DFT results

RuCo2NiSi8 (R3m, no. 160), ε_biax = +1.5% in the (0001) plane by PET-OMat-S (machine-learned potential) => E_strain 3.205 meV per atom, average in-plane normal stress (+ tensile, − compressive) 2.619 GPa
Hf2SnSiO8 (I-4m2, no. 119), ε_biax = -3% in the (110) plane by r2SCAN => E_strain 22.42 meV per atom, average in-plane normal stress (+ tensile, − compressive) -10.12 GPa
HfTi2C3 (C2/m, no. 12), uniaxial strain ε = +1% along [100] by PET-MAD-S 1.6 (machine-learned potential) => E_strain 1.343 meV per atom, σ (uniaxial, tension positive) 3.939 GPa
GeSi3 (P-4m2, no. 115), ε_biax = +2.4% in the (100) plane by Tersoff (force field) => E_strain 13.76 meV per atom, average in-plane normal stress (+ tensile, − compressive) 4.298 GPa